First-principles data

formula, case, method, energy of mixing from TaSnS4 and TaSnSe4 as such sheets [meV/atom]
TaSnSeS3, sheet, PET-MAD-S 1.6 (machine-learned potential), -3.866